Computed values

formula, system, theory, remark, result
the 180° domain wall on (11-20) in wurtzite BN, "the armchair inversion boundary, at -4% biaxial strain across the polar axis", r2SCAN+rVV10, not checked against measurements; small changes of the gap are unreliable, "calculated electronic band gap (of a single domain, on the supercell's k-mesh) 5.25 eV; calculated electronic band gap (with the walls, on the supercell's k-mesh) 5.24 eV; VBM position relative to the single-domain VBM -0.03 eV; CBM relative to the single-domain CBM -0.04 eV"
"gadolinium-doped AlN, hexagonal BN-like polymorph with planarity enforced, 33.3% cation-site doping", "in-plane cell vectors of the wurtzite phase's (0001) plane scaled by -2% biaxial strain, one special quasi-random Al₃₂Gd₁₆N₄₈ cell", HSE06 on r2SCAN+rVV10 geometries, this method missed its lab check; 4f levels left out, calculated electronic band gap (counting any defect levels) 2.76 eV
"antipolar orthorhombic (Pbca) HfO2 with Si on 6.25% of the cation sites, with the dopants filling adjacent cation planes in turn, normal to the polar phase's c axis", unstrained Hf₃₀Si₂O₆₄ supercell, HSE06 on r2SCAN+rVV10 geometries, not checked against measurements, calculated electronic band gap (counting any defect levels) 5.82 eV
"AlN (wurtzite), Zn content 16.7% and Si content 16.7% of cation sites", "zero stress, one Al₃₂Zn₈Si₈N₄₈ SQS supercell, coherent switching path through the planar layered-hexagonal structure", HSE06 on r2SCAN+rVV10 geometries, -, calculated electronic band gap (at the transition state) 3.52 eV